Calculated properties

Within DD-RSH-CAM, C incorporated on the Y sublattice in rhombohedral yttrium oxyfluoride (remark: an unsure finite-size correction; the carriers may be the host's own; a charge may not be stable; the host's gap may be too wide; this method missed its lab check) is found to have a (5−/4−) level relative to the valence band maximum of 7.61 eV and a (5−/4−) level's depth below the conduction band minimum of 0.92 eV.

Within CCSD(T)//PBE0-D3(BJ), the gas-phase reaction PtF5 → PtF4 + F (remark: not checked against measurements; the program warned about an electronic state; spin-orbit coupling is treated only roughly) is found to have a ΔH_rxn at 298 K of 126.9 kJ/mol.

Pca2₁ Hf0.25Zr0.75O2 with 3.12% Ti on the cation sites (stress-free, one quasi-random Zr24Hf7TiO64 cell, single domain, axis 1 the long one and 3 along the polarization as counted from fluorite) was studied in HSE06 (remark: not checked against measurements), where its piezoelectric coefficient d33 equals -2.0 pm/V, its piezoelectric coefficient d31 equals -6.6 pm/V, its piezoelectric coefficient d32 equals -2.5 pm/V, its piezoelectric coefficient d15 equals -5.8 pm/V, its piezoelectric coefficient d24 equals 6.5 pm/V and its d33,f piezo coefficient of a clamped thin film (c-axis direction) equals -4.11 pm/V.

*CH3CH2I → *C2H5 + *I on Mo(110) predosed with bromine to 5.3 atoms nm⁻² (1.12 nm² cell) was studied in harmonic transition-state theory on rev-vdW-DF2 (remark: this method missed its lab check on clean surfaces' barriers; the layer rearranges into a higher form than its reference, and a lower one may exist; any barrier to entering the layer is left out), where its log10 of the reactive sticking coefficient at 300 °C, neglecting site blocking by the layer equals -0.1.

The F–Sc complex (F_C–Sc_Si) in 4H-silicon carbide (4H polytype, charge +2, on the C site with 4 Si at 1.88 to 1.90 Å and the Si site with 4 C at 1.88 to 1.89 Å, atom: F with 3 Si at 1.87 to 2.35 Å and 1 Sc at 2.09 Å, part of the defect) was studied in PBEsol ΔSCF on r²SCAN geometries (remark: such values missed their lab check, which had only other elements), where its F 1s BE shift referenced to the fluorine-on-carbon defect with charge +1 equals 0.92 eV.

Within r²SCAN+rVV10//rev-vdW-DF2, SiCl4/Si-terminated NiSi2(111) with an Ni precoverage of 15.6 nm⁻² (1.15 nm² cell) (remark: the same calculation in rev-vdW-DF2 missed its lab check on clean surfaces; it binds differently on the clean surface) is found to have an E_ads − E_ads(clean surface), positive if weaker of -0.68 eV.

Within HSE06, the C–N complex (C_O–N_O) in HZO in Pc (polar orthorhombic phase, Hf and Zr in alternate (001) planes, charge 0, spin 1/2, on the O site with 2 Hf and 2 Zr at a mean 2.19 Å and the O site with 2 Hf and 2 Zr at a mean 2.19 Å, about C1 symmetry, nucleus: Hf with 6 O at 2.02 to 2.22 Å and 1 N at 2.41 Å, 3.63 Å from the atom with the most spin) (remark: the isotropic part lacks core polarization) is found to have a ¹⁷⁷Hf principal hyperfine coupling constant (smallest in magnitude) of 31.6 MHz, a ¹⁷⁷Hf principal hyperfine coupling constant (middle by magnitude) of 32.8 MHz and a principal component of A(¹⁷⁷Hf) with the largest absolute value of 38.3 MHz.

Within r2SCAN, the Hf–Zn complex (Hf_Al–Zn_Al) in aluminum nitride (in its lowest form at each charge) (remark: its two charges lie on unlike sites or axes; not checked against measurements) is found to have a (1−/0) level relative to the valence band maximum of 4.77 eV, a pressure derivative of the (0/-1) level position above the valence-band maximum of 11 meV/GPa and a pressure coefficient of EC − ε(0/-1) of 31 meV/GPa.

A substrate-free layer, 0.69 nm thick, parallel to the (100) plane of niobium arsenide in I4_1md (4 atomic layers, with 2.4 F atoms/nm² adsorbed in an ordered layer on the top face, 300 K, current along [001]) was studied in r2SCAN (remark: not checked against measurements; a slightly lower magnetic state may exist), where its Sharvin conductance per unit width equals 1.64 G₀/nm, its Sharvin conductance per unit area equals 0.183 ×10¹⁵ S/m², its (G_bal/A)/(G_bal/A)_bulk equals 8.81 and its conductivity normalised by its bulk value at the same constant τ equals 6.72.

bilayer MgCl2 at 0° twist with the stacking sequence AbC AbC (sites lettered from the bottom, anions in capitals) was studied in r²SCAN+rVV10 (remark: not checked against measurements; the conduction edge is a shallow state that may depend on the vacuum's width), where its theoretical bandgap energy equals 6.8 eV.

Within harmonic transition-state theory on optB88-vdW//rev-vdW-DF2, the surface reaction AlCl3(ads) → AlCl2(ads) + Cl(ads) on RhAl(110) (Al/Rh termination, Al precoverage 15.8 nm⁻²) (1.01 nm² cell) (remark: the same calculation in rev-vdW-DF2 missed its lab check on clean surfaces' barriers; the surface itself rearranges; may be too fast, as any rise to the separated fragments isn't counted) is found to have a log₁₀ of the forward rate constant kf (s⁻¹) at 200 °C of 11.1, a log₁₀ of the forward rate constant kf (s⁻¹) at 300 °C of 11.4, a log₁₀ of the forward rate constant kf (s⁻¹) at 400 °C of 11.6 and a log10 of the reaction probability per incident gas molecule at 300 °C of 0.0.

Within r2SCAN, an intact Si-O bond near the HfO2/Si interface on the (001) face (0.1 Å into the Si from interface 2, the lower (001) face of Si against HfO2, total charge 0, reaction: Si-O + H2 → Si-H + H-O) (remark: one path at one site in one model; not checked against measurements) is found to have an initial-state energy relative to the isolated neutral site and gas-phase H2 of 0.23 eV and an ETS − E(site⁰) − E(H2, gas) of 2.54 eV.